DFT results

HSE06 gives HfO2 in Pca21 a theoretical energy band gap of 6.1 eV. In the lab, HfO2 (phase not stated) shows a band gap of 5.8 eV (approximate value).
PBE predicts that RbScTi2O6 in I-42m has a mean atomic volume of 12 Å³/atom.
PET-OMat-S+D3(BJ) (machine-learned potential) predicts that WS2 in P6_3/mmc, No. 194 (uniaxial ε_[1-100] = +1.5%, ε⊥ = 0) has an elastic strain energy of 2.750 meV atom⁻¹ and a uniaxial stress (tension positive) of 3.308 GPa.
PBE predicts that Ga2NSb in P3m1 has a density of states within about 0.4 eV of the Fermi energy of 0.322 states/eV per atom.
LDA predicts that Cd3Mg4S4Se3 in R3m (+2.4% biaxial strain in the (11-20) plane) has an effective mass of electrons of 0.16 m_e.
GFN1-xTB (tight binding) gives Si2SnGe in P31m, No. 157 (biaxially strained by -3% in the (0001) plane) a mean atomic volume of 24 Å³/atom.
GFN1-xTB (tight binding) gives Ti2S3Se in P3m1 (remark: doubtful: it relaxed to a cell whose proportions differ from the given one's by over 8%) a density of states within about 0.2 eV of the Fermi energy of 0.458 states/eV per atom, a modulus of rigidity (Hill average) of 12.30 GPa, a VRH-averaged elastic modulus E of 33.96 GPa, an elastic stiffness constant C11 of 105.6 GPa, an elastic stiffness constant C12 of 24.94 GPa and an elastic stiffness constant C13 of 24.50 GPa.
PBE+D3(BJ) predicts that Rb2Cs2Se3S3 in Cm, No. 8 has a theoretical energy band gap of 1.0 eV.